Computed values

With LAK, we obtain for WCuAl₂ [P4/mmm, No. 123] a volume of 14.2 Å³ per atom.
Calculations on ordered Al₀.₆₂₅In₀.₃₇₅ [Amm2, No. 38] with PET-MAD-S 1.6 (machine-learned potential) (remark: doubtful: it relaxed to a cell whose proportions differ from the given one's by over 8%) yield a volume of 21.6 Å³ per atom.
With HSEsol, we obtain for SrHg₃Ga [I4mm, No. 107] (+1.5% uniaxial deformation along [100]) a volume of 24.6 Å³ per atom.
With PBEsol, we obtain for BaZnGa₃ [I4mm, No. 107] a volume of 21.4 Å³ per atom.